Simulation summary

rVV10 predicts that hcp metallic silver [P6₃/mmc, #194] ((112̄0) biaxial strain, ε = -0.75%) has a near-Fermi-level density of states (DOS, window half-width ≈ 0.2 eV) of 0.293 states/eV per atom, a mean magnitude of the group velocity on the Fermi surface of 13.15 10⁵ m/s, an E_strain of 0.971 meV per atom and a mean in-plane normal stress in the tension-positive convention of -1.077 GPa.
optB88-vdW gives antifluorite dimagnesium stannide (shear strain of +3% between the [001] and [110] directions) a near-Fermi-level density of states (DOS, window half-width ≈ 0.2 eV) of 0.083 states/eV per atom and a shear stress of 0.966 GPa.
GGA-PBE gives rhombohedral La₂Au₄AgSn [R3̄m, #166] a near-Fermi-level density of states (DOS, window half-width ≈ 0.2 eV) of 0.393 states/eV per atom.
GGA-PBE gives TaSi3C2Ge2 [Pm] (+1.6% uniaxial strain along [100], other dimensions held) a near-Fermi-level density of states (DOS, window half-width ≈ 0.2 eV) of 0.181 states/eV per atom.
r²SCAN gives orthorhombic HfTa₂ZrSi₄ [Pmm2, #25] ((001) biaxial strain, ε = +2%) a near-Fermi-level density of states (DOS, window half-width ≈ 0.2 eV) of 0.385 states/eV per atom and a mean in-plane normal stress in the tension-positive convention of 4.358 GPa.
GGA-PBEsol predicts that orthorhombic TiMo [Cmmm, #65] (+1% biaxial strain in (001), no Poisson relaxation) has a near-Fermi-level density of states (DOS, window half-width ≈ 0.2 eV) of 1.213 states/eV per atom and a mean magnitude of the group velocity on the Fermi surface of 4.368 10⁵ m/s.
GGA-PBEsol predicts that cubic Ba₂TiTaO₆ [Fm3̄m, #225] has a near-Fermi-level density of states (DOS, window half-width ≈ 0.2 eV) of 0.221 states/eV per atom.
WC predicts that anyuiite (AuPb₂) has a near-Fermi-level density of states (DOS, window half-width ≈ 0.2 eV) of 0.382 states/eV per atom.
GGA-PBE gives NbS2 [P-3m1] a near-Fermi-level density of states (DOS, window half-width ≈ 0.2 eV) of 0.540 states/eV per atom and a mean magnitude of the group velocity on the Fermi surface of 4.866 10⁵ m/s.
revPBE gives tetragonal IrPt₂CuAl₂ [P4̄m2, #115] (remark: doubtful) a near-Fermi-level density of states (DOS, window half-width ≈ 0.2 eV) of 0.472 states/eV per atom.
GGA-PBE gives cubic Ge₇C [P4̄3m, #215] a near-Fermi-level density of states (DOS, window half-width ≈ 0.2 eV) of 0.095 states/eV per atom.
GGA-PBEsol predicts that monoclinic Ir₂PtNiSi₄ [Pm, #6] ((001) biaxial strain, ε = -3%) has a near-Fermi-level density of states (DOS, window half-width ≈ 0.2 eV) of 0.206 states/eV per atom, an E_strain of 30.75 meV per atom and a mean in-plane normal stress in the tension-positive convention of -12.15 GPa.
GGA-PBEsol predicts that LaBiFe2O6 [R3] (-1.6% biaxial strain in the (0001) plane) (remark: doubtful: the cells may be in different spin or electronic states, so their differences needn't come from the stated change) has a near-Fermi-level density of states (DOS, window half-width ≈ 0.2 eV) of 0.407 states/eV per atom, a spin polarization near EF of -97.51 %, a largest local magnetic moment (spin contribution) of 3.200 μB, an E_strain of 4.227 meV per atom and a mean in-plane normal stress in the tension-positive convention of -3.807 GPa.
PBE+D4 gives Ga3NAs2 [P3m1] (-0.5% uniaxial strain along [0001]) a near-Fermi-level density of states (DOS, window half-width ≈ 0.2 eV) of 0.103 states/eV per atom.
r²SCAN gives trigonal Mo₂Ru₂CN₃ [P3m1, #156] (at a pressure of 12 GPa) a near-Fermi-level density of states (DOS, window half-width ≈ 0.2 eV) of 0.782 states/eV per atom.
SCAN predicts that trigonal FeCoNi [P3m1, #156] has a near-Fermi-level density of states (DOS, window half-width ≈ 0.2 eV) of 0.998 states/eV per atom, a mean magnitude of the group velocity on the Fermi surface of 3.006 10⁵ m/s, a spin polarization near EF of -72.72 % and a largest local magnetic moment (spin contribution) of 2.753 μB.
GGA-PBEsol predicts that trigonal InAlPSb [P3m1, #156] (same cell size and shape as InGaPSb) has a near-Fermi-level density of states (DOS, window half-width ≈ 0.2 eV) of 0.095 states/eV per atom.
r²SCAN predicts that hexagonal ZrNbN₂ [P6̄m2, #187] has a near-Fermi-level density of states (DOS, window half-width ≈ 0.2 eV) of 0.375 states/eV per atom and a mean magnitude of the group velocity on the Fermi surface of 4.327 10⁵ m/s.
GGA-PBE predicts that cubic elemental tantalum (Ta) [Im3̄m, #229] has a near-Fermi-level density of states (DOS, window half-width ≈ 0.2 eV) of 1.341 states/eV per atom and a mean magnitude of the group velocity on the Fermi surface of 5.911 10⁵ m/s.
LDA predicts that TiTaO4 [Cmmm] (-0.5% biaxial strain in the (100) plane) has a near-Fermi-level density of states (DOS, window half-width ≈ 0.2 eV) of 0.602 states/eV per atom and a largest local magnetic moment (spin contribution) of 0.000 μB.
GGA-PBEsol gives tetragonal hafnium disilicide (HfSi₂) [I4/mmm, #139] a near-Fermi-level density of states (DOS, window half-width ≈ 0.2 eV) of 0.660 states/eV per atom, a mean magnitude of the group velocity on the Fermi surface of 5.564 10⁵ m/s and an energy difference ΔE with respect to the Cmcm phase of 233.8 meV per atom.
PW91 gives tetragonal Y₄Pd₄AlBi [P4/m, #83] a near-Fermi-level density of states (DOS, window half-width ≈ 0.2 eV) of 0.570 states/eV per atom.
r²SCAN gives HfVO4 [P4/mmm] a near-Fermi-level density of states (DOS, window half-width ≈ 0.2 eV) of 0.135 states/eV per atom, a spin polarization near EF of 99.80 % and a largest local magnetic moment (spin contribution) of 1.105 μB.
r²SCAN predicts that cubic CoTi [Pm3̄m, #221] (same cell size and shape as CoGa) has a near-Fermi-level density of states (DOS, window half-width ≈ 0.2 eV) of 0.626 states/eV per atom, a mean magnitude of the group velocity on the Fermi surface of 4.598 10⁵ m/s, a spin polarization near EF of 66.99 % and a largest local magnetic moment (spin contribution) of 1.100 μB.
LDA predicts that orthorhombic CoNi₂Pd [Cmmm, #65] (same cell size and shape as CoNi₂Cu) has a near-Fermi-level density of states (DOS, window half-width ≈ 0.2 eV) of 1.317 states/eV per atom, a mean magnitude of the group velocity on the Fermi surface of 2.476 10⁵ m/s, a spin polarization near EF of -74.81 % and a largest local magnetic moment (spin contribution) of 1.734 μB.
GGA-PBEsol gives half-Heusler NiMnSb (+2.4% uniaxial deformation along [001], cell otherwise fixed) a near-Fermi-level density of states (DOS, window half-width ≈ 0.2 eV) of 0.248 states/eV per atom, a mean magnitude of the group velocity on the Fermi surface of 7.964 10⁵ m/s, a spin polarization near EF of 95.93 %, a largest local magnetic moment (spin contribution) of 3.549 μB, an E_strain of 5.134 meV per atom and a σ_uniaxial (tensile > 0) of 4.255 GPa. Experiment gives unstrained NiMnSb (half-Heusler, F-43m) an ordered moment of 3.85 μB (for Mn, spin moment only, XMCD sum rules).
r²SCAN gives cubic LiNiAl₂ [Fm3̄m, #225] a near-Fermi-level density of states (DOS, window half-width ≈ 0.2 eV) of 0.241 states/eV per atom and a mean magnitude of the group velocity on the Fermi surface of 9.644 10⁵ m/s.
GGA-PBEsol gives tetragonal AuSn₂ [I4/mmm, #139] ((001) biaxial strain, ε = -3.6%) (remark: doubtful: the k-mesh, or the interpolation on it, may be too coarse) a near-Fermi-level density of states (DOS, window half-width ≈ 0.2 eV) of 0.359 states/eV per atom and a mean magnitude of the group velocity on the Fermi surface of 9.378 10⁵ m/s.
r²SCAN predicts that rhombohedral LaRu₂FeO₆ [R3, #146] has a near-Fermi-level density of states (DOS, window half-width ≈ 0.2 eV) of 0.985 states/eV per atom, a spin polarization near EF of 2.50 % and a largest local magnetic moment (spin contribution) of 3.877 μB.
LDA+SOC predicts that tetragonal Cu₂PF [P4̄m2, #115] has a near-Fermi-level density of states (DOS, window half-width ≈ 0.2 eV) of 0.252 states/eV per atom and a mean magnitude of the group velocity on the Fermi surface of 6.629 10⁵ m/s.
revTPSS predicts that orthorhombic FeNi₃ [Cmmm, #65] has a near-Fermi-level density of states (DOS, window half-width ≈ 0.2 eV) of 0.951 states/eV per atom, a spin polarization near EF of -68.12 % and a largest local magnetic moment (spin contribution) of 2.730 μB. Experiment gives Fe0.25Ni0.75 (Pm-3m) an ordered moment of 3.1 μB (single crystal, for Fe, 300 K, atomically ordered, neutron scattering).
r²SCAN gives cubic DyAl [Pm3̄m, #221] a near-Fermi-level density of states (DOS, window half-width ≈ 0.2 eV) of 4.318 states/eV per atom, a mean magnitude of the group velocity on the Fermi surface of 0.742 10⁵ m/s, a spin polarization near EF of -92.00 % and a largest local magnetic moment (spin contribution) of 4.836 μB.